Zn$_2$Cr$_3$O$_8$(100) surface [C2/m], 9.5 Å thick film / DFT-HSE06 (remark: doubtful: it includes the strain energy of another functional's geometry) / surface energy: 0.38 J/m²
Cs$_5$AuBr$_4$(001) surface [I4/mmm], 18.0 Å thick film / r2SCAN+SOC (remark: doubtful: it includes the strain energy of another functional's geometry) / surface energy: 0.10 J/m²
Li$_2$CdSiS$_4$(100) surface [I-4], 8.4 Å thick film / DFT-PBEsol / ionization energy: 5.47 eV
LaScZn8Ga4 [C2/m] / DFT-PBEsol / formation energy: -0.27 eV per atom
Ti$_3$Se(100) surface [I-4], 10.1 Å thick film / DFT-HSE06 / work function: 3.16 eV
RbIF [Fmmm] / DFT-HSE06 / lattice constant a: 4.220 Å / lattice constant c: 21.01 Å / density: 4.108 g/cm³ / mean distance to the nearest neighbour: 2.668 Å / mean distance from I to its 2 nearest neighbours: 2.669 Å
NaAlF4 [Cmcm], (110) surface, 3.5 Å film / DFT-PBEsol / calculated band gap: 6.11 eV
AgZn$_4$(001) surface [Immm], 6.8 Å thick film / DFT-r2SCAN / surface energy: 1.16 J/m²